First-principles data

Crystal	Space group	Method	Remark	ω_max(Γ) [cm^-1]
CaCsClBr2	Cmcm	PBEsol	without LO-TO splitting	224
CuHg2AlSe4	I-42m	PET-OMat-S (machine-learned potential)	without LO-TO splitting	319
Mg2Ga2Sn3	P-1	r2SCAN	without LO-TO splitting	206
C6H4F4Br2Bi2	P-1	r2SCAN+D3(BJ)-ATM	without LO-TO splitting	3087
PtCo3	Pm-3m	PBEsol	without LO-TO splitting	222
CuInSTe	R3m	HSE06	without LO-TO splitting	239
Nb4HfC5	R-3m	SevenNet-l3i5 (machine-learned potential)	without LO-TO splitting	637
Ti3HfC3Si	R3m	MACE-MPA-0 (machine-learned potential)	without LO-TO splitting	667